Computed values

Calculations on trigonal Mn3Si2Se6 [P-31c] with HSE06 yield a calculated minimum vertical gap between the valence and conduction bands of 2.39 eV. Calculations on rhombohedral Sr3Y4O9 [R32] with r2SCAN with the gap of HSE06, with independent particles yield a max. principal optical refractive index extrapolated to zero photon energy of 1.87 and an E0 (Wemple-DiDomenico model) of 9.7 eV. Calculations on monoclinic In2Ti2O7 [C2/m] with HSE06 yield a calculated minimum vertical gap between the valence and conduction bands of 4.88 eV, a density ρ of 4.84 g/cc and a ΔE vs. competing phases of 16 meV atom⁻¹. Calculations on monoclinic Bi5Cu4S10 [C2/m] with PBEsol yield a shear modulus of elasticity of 22 GPa and a modulus of elasticity of 59 GPa.